Computed values

According to r2SCAN, H as an interstitial at the interface of Ge on Si(111) (1.95×10¹⁴ per cm²) has an energy of an interstitial in bulk Si relative to the main interface site of 0.05 eV, an E_rel of the interface interstitial vs. the main interface site of 0.00 eV, an energy of an interstitial in bulk Ge relative to the main interface site of 0.06 eV and a total energy with the impurity replacing Ge in the interior of Ge minus that with it at the main interface site of 0.12 eV. According to HSE06, a substitutional Mn impurity (Ga or In site) at the In0.25Ga0.75N/GaN(0001) interface (2.85×10¹⁴ per cm²) (remark: a nearly equal site gives another shift) has an energy difference ΔE (Ga site in the 2nd In0.25Ga0.75N atomic plane minus main interfacial site) of 0.00 eV and an energy at the Ga site in bulk In0.25Ga0.75N relative to the main interface site of -0.03 eV. According to r2SCAN, B in place of Si at the interface of CoSi2(001) on Si(001), with half a plane of Co (1.69×10¹⁴ per cm²) (remark: another sort of site lies lower; the contact is strongly strained; an idealized interface; this method failed its lab check) has an energy at the Si site in bulk CoSi2 relative to the main interface site of 1.23 eV. According to HSE06, interfacial Hf_Ti in TiSi(101)/Si(001) (1.69×10¹⁴ per cm²) (remark: an idealized interface; the same calculation in r2SCAN failed its lab check) has a relative energy (substituting for Ti in atomic layer 3 of TiSi, vs. main interface site) of 0.00 eV and an energy at the Ti site in bulk TiSi relative to the main interface site of 0.02 eV.